inverse perovskite Ba3GeO(100) [Pnma, orthorhombic] by DFT (r2SCAN) (remark: on (100), C next to Ba, H to Ba and O) -> DFT-r2SCAN reaction barrier for CH4 dissociation starting from the free molecule and clean surface 0.67 eV, dissociation barrier of adsorbed CH4 (r2SCAN) 0.77 eV, r2SCAN TS energy for CH4 dissociation relative to the gas-phase molecule and clean surface 0.67 eV
AlTe [P-3m1, trigonal] by r2SCAN+rVV10 -> atomic volume 31.4 Å3/atom